Simulation summary

When TiAg2Al (1 1 0) (space group P4/mmm, No. 123) (film thickness 6.3 Å) is calculated with r²SCAN, the surface energy is 1.30 J m⁻².
We ran HSE on Hf4ZrN4 (space group I4/m, No. 87) and found that its density of states N(E) averaged over approximately EF ± 0.4 eV is 0.310 states/eV per atom.
We ran GGA-PBEsol on V4GaC3 (space group P6_3/mmc, No. 194) and found that its bulk modulus B is 241 GPa.
When TiMo2 (10-10) (space group P-3m1, No. 164) (film thickness 7.6 Å) is calculated with PET-MAD-S 1.6 (machine-learned potential), the surface energy is 3.13 J m⁻².
We ran HSE on LaWB4 (space group Cmmm, No. 65) (remark: doubtful: it includes the strain energy of another functional's geometry) and found that its formation energy is -0.50 eV per atom.
We ran SG4 on Cd2Zn5S6Se (space group R3m, No. 160) and found that its calculated widest DOS gap near the Fermi level EF is 0.717 eV and its calculated HOMO-LUMO energy gap ΔEHL is 0.717 eV.
We ran HSE on SrLa2SnO6 (0 0 1) (space group P2_1/c, No. 14) (film thickness 12.0 Å) and found that its E_vac − E_CBM is 2.48 eV.
When LaIrAl2 (space group Cmcm, No. 63) is calculated with r²SCAN, the unit-cell parameter a is 4.234 Å, the unit cell dimension b is 10.82 Å, the unit-cell parameter c is 7.303 Å, the mass per unit volume is 7.647 g cm⁻³, the mean nearest-neighbor separation is 2.650 Å and the closest atom–atom distance is 2.561 Å.
We ran PBEsol+DMFT on CsTiO6I (space group C2, No. 5) and found that its maximum dynamically screened moment of a d shell in the paramagnetic state is 0.018 μ_B and its max. instantaneous d moment is 1.146 μ_B.
We ran HSE on Ca2Ta2O7 (space group C2/m, No. 12) and found that its calculated widest DOS gap near the Fermi level EF is 6.300 eV and its calculated HOMO-LUMO energy gap ΔEHL is 6.300 eV.
When a (010) film of TlF (about 9 Å thick, with K for the outermost Tl) is calculated with HSE, the ionization potential is 5.37 eV.
When HgSe (F-43m) is measured, the ionisation energy is 5.8 eV (photoelectric threshold). We ran r²SCAN+rVV10 on a nanosheet of HgSe (space group Pnma, No. 62) (N = 3 layers) and found that its ionization potential is 5.30 eV.
When the (10-11) surface of LaC8 (space group P6/mmm) (6.3 Å film) is calculated with r²SCAN, the density of states N(E) averaged over approximately EF ± 0.2 eV is 0.159 states/eV per atom.
We ran GGA-PBEsol on Ru4Co (space group R-3m, No. 166) and found that its frequency of the lowest Γ-point optical mode (negative values denote imaginary frequencies) is 96.13 cm^-1.
We ran MACE-MPA-0 (machine-learned potential) on a neutral Ga vacancy (site 2 of 2) in InGaN2 (space group Cc) (32-atom cell, from the pure elements) and found that its formation energy E_f is 5.95 eV.
We ran GGA-PBEsol on TiWCr2N2 (space group P4mm, No. 99) and found that its calculated Eg is 0.00 eV.
When a (001)-oriented film of NiBiSe (~9 Å thick, outermost Bi replaced by As) is calculated with r²SCAN, the calculated Eg is 0.00 eV.
We ran LDA on Hg replacing In (HgIn) (site 1 of 2) in Cu2ZnIn2S5 (space group P1, No. 1) (1 in every 8 substituted) (remark: doubtful: it includes the strain energy of another functional's geometry) and found that its substitution energy is 1.28 eV.
We ran optPBE-vdW on a neutral H interstitial in Cs3SO4F (space group P-43m) (36-atom cell) and found that its total spin magnetic moment of the cell is 1 μ_B.
When Hf substituting for La (4-fold site) in La3Rh2 (space group R-3) (1 in 18) is calculated with r²SCAN, the unit-cell parameter a is 8.942 Å, the unit-cell parameter c is 16.95 Å, the average nearest-neighbor distance at the 4-coordinate dopant site is 2.741 Å and the relative variation of the volume per atom is -1.536 %.
We ran PET-OMAD-S (machine-learned potential) on a neutral Ga antisite on the Li site (GaLi) (site 2 of 2) in Li2InGaTe4 (space group I-4, No. 82) (40-atom cell, μi = μi(pure element)) and found that its formation energy E_f is 1.88 eV.
We ran GW (G0W0 from r²SCAN) on ScGeSbTe4 (space group Cm) and found that its calculated Eg is 0.72 eV.
When Ni6AuAg3InSn (space group P3m1, No. 156) is calculated with GGA-PBEsol, the polycrystalline transverse sound velocity is 2.126 km/s and the Debye characteristic temperature from elastic data is 284.9 K.
When a nanosheet of Pb3CdSSe3 (space group Imm2, No. 44) (N = 2 layers) is calculated with rVV10, the hole effective mass (harmonic mean over directions) is 0.210 m_e.